Computed values

With a test of r2SCAN's magnetic order (no splitting calculated), we obtain for β-manganese(II) selenide (remark: not an altermagnet) an average altermagnetic spin splitting (HSE06) of 0.000 eV.

Calculations on CuSrS2O6 (P-1) with HSE06 yield a net spin moment of 0.00 μ_B/atom.

With vdW-DF3-opt2, we obtain for RhSbS3 (Pnma) a mass density of 5.45 g/cm³ and a formation energy with respect to competing phases of -3 meV per atom.

With r2SCAN+rVV10, we obtain for GaCoSb2 (P21) an atomic volume of 20.8 Å³ per atom.

Calculations on magnesium aluminum oxide (I-42m) with r²SCAN yield a mass density of 2.83 g/cm³, a formation energy with respect to competing phases of 193 meV per atom and a cohesive energy per atom of 5.96 eV atom⁻¹. In experiments on MgAl2O4 (Fd-3m), the cohesive energy is 6.101 eV per atom. In experiments on MgAl2O4 (spinel, Fd-3m), the density is 3.55 g/cm³.

With r2SCAN+DMFT at 600 K with a fixed double counting, paramagnetic, we obtain for Pd6Ni3Te (C2/m) (double counting: fixed, bands: r2scan, kelvin: 600) a paramagnetic DMFT band gap of 0.0 eV, a largest dynamically screened local magnetic moment along a single axis in the paramagnetic phase (DMFT) of 0.58 μ_B and a largest unscreened (instantaneous) local moment along one axis within DMFT of 1.06 μ_B.

Calculations on NaOH·H2O (C2/m) with r2SCAN+rVV10 yield a mass density of 1.78 g/cm³, a formation energy with respect to competing phases of 15 meV per atom and a cohesive energy per atom of 3.59 eV atom⁻¹. In experiments on NaOH(H2O) (Pbca), the density is 1710 kg/m³.

Calculations on In2Hf2Se12P2 (P-1) with r²SCAN yield an atomic volume of 27.2 Å³ per atom.

With r²SCAN, we obtain for Ca4HfAs4 (P-43n) a net spin moment of 0.00 μ_B/atom.

Calculations on Ba2IrO3N (Immm) with r²SCAN yield an atomic volume of 15.3 Å³ per atom.

Calculations on VTiAgO5 (Pnma) with r²SCAN yield an atomic volume of 12.2 Å³ per atom.

With r²SCAN, we obtain for In2MgSr2N4 (P21/c) a net spin moment of 0.00 μ_B/atom.